{"formula": "9R-BaRuO3", "sg": "R-3m", "case": "S substituting for O (site 2 of 2), 1 in 18", "xc": "HSE03", "electronic density of states near the Fermi level (within about 0.4 eV) [states/eV per atom]": 0.297}
{"formula": "Al19 Mg1 Mo4", "sg": "P1", "case": "short dopant–dopant distance", "xc": "r²SCAN+SOC", "electronic density of states near the Fermi level (within about 0.4 eV) [states/eV per atom]": 0.213}
{"formula": "C5 Hf6 N2 Ti1", "sg": "Cm", "case": "neutral Hf vacancy (site 1 of 6), 42-site supercell", "xc": "N12", "remark": "doubtful: the average over energy may be far from the value at the Fermi level itself, and can even change the other way", "electronic density of states near the Fermi level (within about 0.4 eV) [states/eV per atom]": 0.164}
{"formula": "ordered In0.625Ga0.375Te", "sg": "I4/mmm", "case": "neutral Te antisite on the Ga site (site 1 of 2), 32-site supercell", "xc": "r2SCAN", "electronic density of states near the Fermi level (within about 0.4 eV) [states/eV per atom]": 0.380}
{"formula": "Mo3 N6 Ti1 Zr2", "sg": "P312", "case": "neutral Mo vacancy (site 1 of 3), 36-site supercell", "xc": "r²SCAN+D3(BJ)", "electronic density of states near the Fermi level (within about 0.4 eV) [states/eV per atom]": 0.308}
{"formula": "C2 Ge3 Si4 Sn1", "sg": "Cm", "xc": "r2SCAN", "electronic density of states near the Fermi level (within about 0.4 eV) [states/eV per atom]": 0.137}
{"formula": "Pt5 Sn2", "sg": "P4/mmm", "xc": "rev-vdW-DF2", "electronic density of states near the Fermi level (within about 0.4 eV) [states/eV per atom]": 0.282}
{"formula": "Pd1 Si2 Ti2", "sg": "C2/m", "case": "Sn-on-Si substitution (next to 3 Pd, 1 Si and 5 Ti), sublattice concentration 1/12", "xc": "r2SCAN", "electronic density of states near the Fermi level (within about 0.4 eV) [states/eV per atom]": 0.589}
{"formula": "Cu6 Ga1 Zn1", "sg": "P-6m2", "xc": "r²SCAN+SOC", "electronic density of states near the Fermi level (within about 0.4 eV) [states/eV per atom]": 0.281}
{"formula": "Ca1 Pd1 Zn11", "sg": "P-1", "case": "neutral Zn vacancy (site 4 of 7), 26-site supercell", "xc": "PBEsol", "electronic density of states near the Fermi level (within about 0.4 eV) [states/eV per atom]": 0.344}
{"formula": "Nb5Se4", "sg": "I4/m", "case": "Gd substituting for Nb (12-fold site), 1 in 15", "xc": "PBEsol+U", "electronic density of states near the Fermi level (within about 0.4 eV) [states/eV per atom]": 0.577, "spin polarization near E_F [%]": -1.04, "total spin magnetic moment of the cell [Bohr magnetons]": 7.154, "max. atomic spin moment m_s [Bohr magnetons]": 6.929}
{"formula": "Ba2 In4 Sn1 Zn3", "sg": "P-4m2", "case": "Sr-on-Ba substitution, 10% Sr-doped", "xc": "rev-vdW-DF2", "electronic density of states near the Fermi level (within about 0.4 eV) [states/eV per atom]": 0.394}